Simulation summary

| Crystal | Space group | System | experiment | Theory | Remark | Result |
|---|---|---|---|---|---|---|
| Hf4SSe7 | P3m1 | neutral Se vacancy (site 4 of 7), 36-atom cell, from the pure elements | - | r²SCAN+D3(BJ) | - | formation energy 4.17 eV |
| RuPd3Si3Ge | No. 6 | - | - | GGA-PBEsol | - | formation energy -0.59 eV per atom |
| YbCuAs2 | P4/nmm | Ge substituting for As (8-fold site), 1 in 16 | - | r²SCAN | - | density of states within about 0.4 eV of the Fermi level 2.149 states/eV per atom |
| CdCN2 | No. 166 | Mn_Cd defect, doped with 25% manganese | - | r²SCAN | - | net spin moment of the cell 5 μB; largest spin moment on one atom 4.427 μB |
| Hf3NbC2Si2(11-20) surface | No. 156 | 6.4-Å-thick slab | - | r²SCAN | - | surface energy 2.28 J/m² |
| InAsS4 | No. 82 | Ru_As defect, 1/5 substitution | - | r²SCAN | - | substitution energy 0.57 eV |
| L1₂-ordered Pt3Ag | - | Y_Ag defect, 1/8 substitution | - | HSE | - | density of states within about 0.4 eV of the Fermi level 0.665 states/eV per atom |
| TiMoAlN | No. 164 | v_Mo^{0} defect, 32 atoms/cell | - | HISS | - | density of states within about 0.4 eV of the Fermi level 0.263 states/eV per atom |
| InGa5As3Sb3 | No. 25 | - | - | B3LYP | - | calculated widest gap near the Fermi level 0.632 eV; calculated gap between filled and empty levels 0.632 eV |
| Na2PtS2 | Immm | (010) surface, 16.5 Å film | - | HSE | doubtful: it includes the strain energy of another functional's geometry | surface energy 0.47 J/m² |
| Ti3Ga | No. 223 | - | - | TASK | - | density of states within about 0.4 eV of the Fermi level 1.159 states/eV per atom |
| InAl4As3Sb2 | C2 | - | - | r²SCAN | - | calculated band gap 1.52 eV |
| MgBe2N2 | No. 164 | v_N^{0} defect, 45 atoms/cell | - | r²SCAN | - | mean outward shift of the defect site's first shell of neighbours 0.044 Å; largest shift of a host atom 0.063 Å |
| ZnMoO4 | P2/c | Zr substituting for Mo, 1 in 4 | undoped ZnMoO4 (wolframite, P2/c): band gap 3.22 eV | GGA-PBEsol | - | calculated widest gap near the Fermi level 2.342 eV; calculated gap between filled and empty levels 0.000 eV |
| La6Sn3O2(1 0 1) surface | No. 139 | 9.5-Å-thick slab | - | HSE | - | density of states within about 0.2 eV of the Fermi level 0.585 states/eV per atom |
| Ti2MoPd | Fm-3m | neutral Pd vacancy, 32-atom cell | - | r²SCAN | - | density of states within about 0.4 eV of the Fermi level 0.590 states/eV per atom |
| KPO2F2 | No. 62 | v_P^{0} defect, 24 atoms/cell | - | DD-r²SCANH | - | calculated widest gap near the Fermi level 8.270 eV; calculated gap between filled and empty levels 8.270 eV; net spin moment of the cell 3 μB; largest spin moment on one atom 0.714 μB |
| Ba3Au(1 1 0) surface | No. 63 | 4.2-Å-thick slab | - | HSE | doubtful: it includes the strain energy of another functional's geometry | surface energy 0.37 J/m² |
| Pb3SnS4(0 1 0) surface | No. 11 | 6.2-Å-thick slab | - | PET-MAD-S 1.6 (machine-learned potential) | - | surface energy 0.49 J/m² |
| LaYRuCu | F-43m | (110) surface, 12.2 Å film | - | HSEsol+SOC | - | density of states within about 0.2 eV of the Fermi level 0.544 states/eV per atom |
| YMn2GeSi(1 0 0) surface | No. 107 | 3.9-Å-thick slab | - | GGA-PBEsol | - | magnetic moment 1.11 μB per atom |
| GaAlBAs3 | Imm2 | (100) surface, 3.8 Å film | - | GGA-PBEsol | - | electron affinity 3.88 eV |
| K3BAs2(1 1 0) surface | No. 15 | 6.3-Å-thick slab | - | GGA-PBEsol | - | ionization energy 2.99 eV |
| Zr2PtAu3 | P4mm | - | - | HSE | - | density of states within about 0.4 eV of the Fermi level 0.280 states/eV per atom |